{"formula": "BiSbTe3", "sg": "P21/m, no. 11", "case": "under biaxial strain of +1% in the (001) plane, other dimensions fixed", "xc": "PBE+D3(BJ)", "calculated energy band gap [eV]": 0.16}
{"formula": "Ca3TaO4", "sg": "Pm-3m", "case": "on the lattice of Ca3VO4", "xc": "HSEsol", "calculated energy band gap [eV]": 0.00}
{"formula": "spinel cadmium ferrite", "sg": "Fd-3m, no. 227", "xc": "MACE-MPA-0 (machine-learned potential)", "remark": "not the ground state", "mean atomic volume [Å^3/atom]": 12.4}
{"formula": "AuSn8Sb", "sg": "C222", "xc": "PBE", "density of states within about 0.2 eV of the Fermi energy [states/eV per atom]": 0.518}
{"formula": "Pb8C7Ge", "sg": "P3m1, no. 156", "case": "external pressure of 4 GPa", "xc": "rev-vdW-DF2", "volume change [%]": -4.720}
{"formula": "Ge3Si", "sg": "P3m1", "case": "-0.75% biaxial strain in the (0001) plane", "xc": "Tersoff (force field)", "minimum optical phonon frequency ω_min at the Γ point (imaginary modes negative) [cm⁻¹]": 75.19}
{"formula": "NbTaNa2S6", "sg": "R3, no. 146", "xc": "r2SCAN", "theoretical density [g/cm³]": 3.950, "mean nearest-neighbor separation [Å]": 2.389, "cell length a [Å]": 6.649, "lattice parameter c [Å]": 16.87, "mean distance between the sulfur site and the 2 closest atoms [Å]": 2.481}
{"formula": "NaLi2Te3", "sg": "P-62m", "xc": "LDA", "density of states within about 0.4 eV of the Fermi energy [states/eV per atom]": 0.339}
{"formula": "barium hexafluorotitanate", "sg": "R-3, no. 148", "xc": "SCAN", "remark": "doubtful: it relaxed to a cell whose proportions differ from the given one's by over 8%", "mean atomic volume [Å^3/atom]": 15.8}
{"formula": "CoPdNi2", "sg": "R3m", "xc": "MACE-MPA-0 (machine-learned potential)", "minimum optical phonon frequency ω_min at the Γ point (imaginary modes negative) [cm⁻¹]": 89.04}
{"formula": "MoW2Si6", "sg": "C2/m, no. 12", "xc": "r2SCAN", "density of states within about 0.2 eV of the Fermi energy [states/eV per atom]": 0.070}
{"formula": "In2TeSe", "sg": "R3m, no. 160", "case": "under biaxial strain of -4.5% in the (0001) plane, other dimensions fixed", "xc": "PBE+D3(BJ)", "remark": "without LO-TO splitting", "highest phonon wavenumber at q = 0 (without LO–TO splitting) [cm⁻¹]": 226}